Calculated properties

Crystal & Space group & Case & Theory & Result \\
\hline
GaAs (gallium arsenide) & - & (As_Ga + Te_As) complex, charge state +1 & DFT (r2SCAN) & net Bader charge of one arsenic atom located 1.7 Å from the centre of the defect 0.08 e; ⟨q_Bader⟩ over 3 As atoms at 2.7 Å from the defect centre -0.49 e; ⟨q_Bader⟩ over 3 Ga atoms at 3.9 Å from the defect centre 0.65 e; ⟨q_Bader⟩ over 4 Ga atoms at 4.0 Å from the defect centre 0.67 e; ⟨q_Bader⟩ over 3 Ga atoms at 4.3 Å from the defect centre 0.67 e; ⟨q_Bader⟩ over 2 As atoms at 4.6 Å from the defect centre -0.66 e \\
CdTe (cadmium telluride) & - & (As_Te + H_i) complex, charge 0, atom: As with 1 H at 1.54 Å and 3 Cd at 2.62 Å, part of the defect & DFT (r2SCAN) & QTAIM atomic charge of As in the ground state -0.25 e \\
wurtzite GaN & P63mc & As on N's site next to Cd on Ga's site, charge +1, atom: As with 3 Ga at 2.29 to 2.30 Å and 1 Cd at 2.46 Å, part of the defect & DFT (r2SCAN) & QTAIM atomic charge of As in the ground state -0.53 e \\